Computed values

r2SCAN+SOC run on KLi2F3 (Immm) (remark: doubtful) finished: direction-averaged hole mass m_h (harmonic mean) = 2.388 m0
rVV10 run on TaPtSe3Te (Cm) finished: minimum optical phonon frequency ω_min at the Γ point (imaginary modes negative) = 64.32 cm^-1
PET-OMAD-S (machine-learned potential) run on CuBr3 (R-3m) finished: mean atomic volume = 25 Å^3/atom
PBEsol run on strontium hafnium oxide (C2/m) finished: highest phonon frequency at q = 0 for the cell used in the calculation = 650.2 cm^-1
PET-OMat-S (machine-learned potential) run on Cs2Pb2Cl5Br (Amm2) finished: mean atomic volume = 38 Å^3/atom
PET-OMat-S (machine-learned potential) run on CsBiS2 (R-3m) finished: mean atomic volume = 31 Å^3/atom
r2SCAN run on Zn4SeTe3 (P4/mmm) finished: density of states N(E) averaged over approximately E_F ± 0.2 eV = 0.381 states/eV per atom
PBEsol run on SiSn (Iba2) (remark: without LO-TO splitting) finished: highest Γ-point phonon frequency = 412 cm^-1
PET-OMAD-S (machine-learned potential) run on Ga3AlPAs3 (Pmm2) finished: minimum optical phonon frequency ω_min at the Γ point (imaginary modes negative) = 64.14 cm^-1
MACE-MPA-0 (machine-learned potential) run on MoRu2Cu (I4/mmm) finished: single-crystal elastic constant C44 = 129.3 GPa, VRH Poisson's ratio = 0.368, polycrystalline longitudinal sound velocity = 5.704 km/s, transverse acoustic velocity v_T in polycrystalline form = 2.606 km/s, elastic-constant Debye temperature T_D = 364.6 K
r2SCAN run on Ge3Sn2SeTe4 (I4mm) finished: calculated density = 6.006 g/cm³, average nearest-neighbor distance ⟨d_NN⟩ = 2.794 Å, lattice constant a = 4.325 Å, c = 30.89 Å, mean distance between the germanium site and the 6 closest atoms = 3.052 Å
PET-OMat-S (machine-learned potential) run on Ca3Al2As4 (C2/c) finished: formation energy from the elements = -0.9 eV/atom